- orthorhombic zirconium monoboride [Pnma]: PBEsol K_0 179 GPa
- TiVB2 [Amm2]: HSE06 D(E) averaged from about 0.2 eV below to about 0.2 eV above E_F 0.330 states/eV per atom, ⟨v_F⟩ 5.236 10⁵ m/s
- rock-salt indium monophosphide [Fm-3m], +1.6% uniaxial strain parallel to [110]: r2SCAN D_calc 5.793 g cm⁻³, average nearest-neighbor distance 2.741 Å, minimum distance from In to its nearest neighbors 2.741 Å, maximum distance from In to its first-shell neighbors 2.761 Å, average transverse strain -0.415 %; vs expt.: unstrained InP (F-43m): density 4.787 g/cm³ (300 K)
- B2 CoFe, under biaxial strain of +4.5% in the (110) plane: BEEF-vdW D(E) averaged from about 0.2 eV below to about 0.2 eV above E_F 0.735 states/eV per atom, ⟨v_F⟩ 3.846 10⁵ m/s, spin polarization around the Fermi energy -60.06 %, largest single-site spin moment (m_max) 2.866 μB, E_MCA (positive: easy axis, negative: easy plane) -0.059 meV per atom, magneto-crystalline anisotropy energy (MAE) per volume (positive values favour an easy axis) -0.776 MJ/m³; vs expt.: unstrained Fe0.5Co0.5 (alloy): magnetic anisotropy constant -0.0068 MJ/m³ (293 K, K1; composition in %); unstrained CoFe (ordered CsCl type, Pm-3m): ordered moment 3.05 μB (for Fe, approximate)